{"compound": "Si-site-doped SiGe (F-43m) with 3.7×10²⁰ Sb atoms per cm³ (1.56% of that sublattice)", "system": "ordered alloy, periodic array of neutral dopants, at the undoped r2SCAN lattice, no spin-orbit coupling", "method": "DFT (r2SCAN)", "remark": "the same calculation in HSE06 missed its lab check", "calculated host band gap change from the same number of free electrons alone (jellium countercharge, no dopant atoms) [eV]": -0.004, "electron optical effective mass (undoped host, same electron concentration, jellium background) [m_0]": 0.333, "unscreened ωp of the jellium-compensated pristine host at equal electron concentration [eV]": 1.23}
{"compound": "P-doped 2H-MoSe₂ (P63/mmc) with 2.08% of Se sites substituted (6.7×10²⁰ cm⁻³)", "system": "bulk layered crystal, periodic array of neutral dopants, at the undoped r2SCAN+rVV10 lattice, no spin-orbit coupling", "method": "LAK on r²SCAN+rVV10 geometries", "remark": "the same calculation in HSE06 missed its lab check", "calculated bandgap shift of the undoped host with the same number of holes and a uniform compensating background [eV]": 0.002}
{"compound": "4H polytype of SiC (P6₃mc) in which aluminum occupies 1.56% of the silicon sites (7.6×10²⁰ dopants per cm³)", "system": "periodic array of neutral dopants, site beside 4 C (hexagonal), at the undoped r2SCAN lattice, site symmetry 3m, no spin-orbit coupling", "method": "HSE06 on r²SCAN geometries", "remark": "this method missed its lab check; another form is close in energy, and other methods may prefer it", "calculated bandgap shift of the undoped host with the same number of holes and a uniform compensating background [eV]": -0.021, "optical effective mass m*_opt of the dopant-free host with as many holes and a uniform neutralizing background [m_0]": 1.02, "bare plasma energy of the undoped host with the same number of holes in jellium [eV]": 1.01}
{"compound": "In2O3 (Ia-3) with Ge on 3.12% of the In sites (9.5×10²⁰ cm⁻³)", "system": "periodic array of neutral dopants, site beside 6 O, at the undoped r2SCAN lattice, site symmetry -3, no spin-orbit coupling", "method": "TASK on r²SCAN geometries", "remark": "the same calculation in HSE06 missed its lab check; another form is close in energy, and other methods may prefer it", "calculated host band gap change from the same number of free electrons alone (jellium countercharge, no dopant atoms) [eV]": -0.053, "absorption-edge upshift ΔE (undoped host + jellium, same electron concentration n) [eV]": 1.084, "electron optical effective mass (undoped host, same electron concentration, jellium background) [m_0]": 0.395, "unscreened ωp of the jellium-compensated pristine host at equal electron concentration [eV]": 1.83}
{"compound": "diamond-structure Si (Fd-3m) in which In replaces 0.463% of the atoms (N_In = 2.3×10²⁰ cm⁻³)", "system": "periodic array of neutral dopants, at the undoped r2SCAN lattice, no spin-orbit coupling", "method": "DFT (r2SCAN)", "remark": "the same calculation in HSE06 missed its lab check", "calculated bandgap shift of the undoped host with the same number of holes and a uniform compensating background [eV]": 0.005, "optical effective mass m*_opt of the dopant-free host with as many holes and a uniform neutralizing background [m_0]": 0.333, "bare plasma energy of the undoped host with the same number of holes in jellium [eV]": 0.975}
{"compound": "zinc-blende SiC (3C, F-43m) with 6.25% Sb substitution on the C sublattice (3.0×10²¹ dopants/cm³)", "system": "periodic array of neutral dopants, at the undoped r2SCAN lattice, no spin-orbit coupling", "method": "DFT (r2SCAN)", "remark": "the same calculation in HSE06 missed its lab check", "calculated host band gap change from the same number of free electrons alone (jellium countercharge, no dopant atoms) [eV]": -0.027, "electron optical effective mass (undoped host, same electron concentration, jellium background) [m_0]": 0.411, "unscreened ωp of the jellium-compensated pristine host at equal electron concentration [eV]": 3.18}
{"compound": "In-site-doped InP (F-43m) with 7.3×10²⁰ Sn atoms per cm³ (3.7% of that sublattice)", "system": "periodic array of neutral dopants, at the undoped r2SCAN+rVV10 lattice, no spin-orbit coupling", "method": "HSE06 on r²SCAN geometries", "remark": "this method missed its lab check", "calculated host band gap change from the same number of free electrons alone (jellium countercharge, no dopant atoms) [eV]": -0.043}
{"compound": "InAs (F-43m) with Se on 3.12% of the As sites (5.6×10²⁰ cm⁻³)", "system": "periodic array of neutral dopants, at the undoped r2SCAN+rVV10 lattice, no spin-orbit coupling", "method": "LAK on r²SCAN geometries", "remark": "the same calculation in HSE06 missed its lab check", "calculated host band gap change from the same number of free electrons alone (jellium countercharge, no dopant atoms) [eV]": -0.007}
{"compound": "heavily phosphorus-doped 3C-SiC (F-43m) with 1.56% silicon-site substitution (7.6×10²⁰ cm⁻³)", "system": "periodic array of neutral dopants, at the undoped r2SCAN lattice, no spin-orbit coupling", "method": "HSE06 on r²SCAN geometries", "remark": "this method missed its lab check", "calculated host band gap change from the same number of free electrons alone (jellium countercharge, no dopant atoms) [eV]": -0.034, "electron optical effective mass (undoped host, same electron concentration, jellium background) [m_0]": 0.332, "unscreened ωp of the jellium-compensated pristine host at equal electron concentration [eV]": 1.77}
{"compound": "Ta-doped 2H-WS₂ (P63/mmc) with 2% of W sites substituted (3.7×10²⁰ cm⁻³)", "system": "bulk layered crystal, periodic array of neutral dopants, at the undoped r2SCAN+rVV10 lattice, no spin-orbit coupling", "method": "r²SCAN on r²SCAN+rVV10 geometries", "remark": "the same calculation in HSE06 missed its lab check", "calculated bandgap shift of the undoped host with the same number of holes and a uniform compensating background [eV]": 0.005, "optical effective mass m*_opt of the dopant-free host with as many holes and a uniform neutralizing background [m_0]": 0.713, "bare plasma energy of the undoped host with the same number of holes in jellium [eV]": 0.843}
{"compound": "InP (F-43m) with Be on 3.12% of the In sites (6.1×10²⁰ cm⁻³)", "system": "periodic array of neutral dopants, at the undoped r2SCAN+rVV10 lattice, no spin-orbit coupling", "method": "LAK on r²SCAN geometries", "remark": "the same calculation in HSE06 missed its lab check", "calculated bandgap shift of the undoped host with the same number of holes and a uniform compensating background [eV]": 0.009, "increase in the optical gap ΔEg,opt (undoped host, equal hole density in jellium) [eV]": 0.324, "optical effective mass m*_opt of the dopant-free host with as many holes and a uniform neutralizing background [m_0]": 0.554, "bare plasma energy of the undoped host with the same number of holes in jellium [eV]": 1.24}
{"compound": "hexagonal GaN (P63mc) with Be substituting for 2.78% of the Ga atoms (1.2×10²¹ cm⁻³)", "system": "periodic array of neutral dopants, at the undoped r2SCAN lattice, no spin-orbit coupling", "method": "DFT (r2SCAN)", "remark": "the same calculation in HSE06 missed its lab check", "calculated bandgap shift of the undoped host with the same number of holes and a uniform compensating background [eV]": 0.029, "increase in the optical gap ΔEg,opt (undoped host, equal hole density in jellium) [eV]": 0.312, "optical effective mass m*_opt of the dopant-free host with as many holes and a uniform neutralizing background [m_0]": 1.46, "bare plasma energy of the undoped host with the same number of holes in jellium [eV]": 1.07}
{"compound": "As-site-doped InAs (F-43m) with 5.6×10²⁰ Si atoms per cm³ (3.12% of that sublattice)", "system": "periodic array of neutral dopants, at the undoped r2SCAN+rVV10 lattice, no spin-orbit coupling", "method": "TASK on r²SCAN geometries", "remark": "the same calculation in HSE06 missed its lab check", "calculated bandgap shift of the undoped host with the same number of holes and a uniform compensating background [eV]": 0.012, "increase in the optical gap ΔEg,opt (undoped host, equal hole density in jellium) [eV]": 0.376, "optical effective mass m*_opt of the dopant-free host with as many holes and a uniform neutralizing background [m_0]": 0.462, "bare plasma energy of the undoped host with the same number of holes in jellium [eV]": 1.29}
{"compound": "zinc-blende SiC (3C, F-43m) with 6.25% As substitution on the C sublattice (3.0×10²¹ dopants/cm³)", "system": "periodic array of neutral dopants, at the undoped r2SCAN lattice, no spin-orbit coupling", "method": "DFT (r2SCAN)", "remark": "the same calculation in HSE06 missed its lab check", "calculated host band gap change from the same number of free electrons alone (jellium countercharge, no dopant atoms) [eV]": -0.027, "electron optical effective mass (undoped host, same electron concentration, jellium background) [m_0]": 0.411, "unscreened ωp of the jellium-compensated pristine host at equal electron concentration [eV]": 3.18}
{"compound": "diamond-structure Ge (Fd-3m) in which Te replaces 1.85% of the atoms (N_Te = 8.1×10²⁰ cm⁻³)", "system": "periodic array of neutral dopants, at the undoped r2SCAN lattice, no spin-orbit coupling, conduction band edge taken at L", "method": "DFT (r2SCAN)", "remark": "the same calculation in HSE06 missed its lab check; the band edge that is followed isn't the host's outermost in this method", "calculated host band gap change from the same number of free electrons alone (jellium countercharge, no dopant atoms) [eV]": -0.014}
{"compound": "4H polytype of SiC (P6₃mc) in which antimony occupies 1.56% of the silicon sites (7.6×10²⁰ dopants per cm³)", "system": "periodic array of neutral dopants, site beside 4 C (hexagonal), at the undoped r2SCAN lattice, site symmetry 3m, no spin-orbit coupling", "method": "TASK on r²SCAN geometries", "remark": "the same calculation in HSE06 missed its lab check; another form is close in energy, and other methods may prefer it", "calculated host band gap change from the same number of free electrons alone (jellium countercharge, no dopant atoms) [eV]": -0.020, "electron optical effective mass (undoped host, same electron concentration, jellium background) [m_0]": 0.407, "unscreened ωp of the jellium-compensated pristine host at equal electron concentration [eV]": 1.60}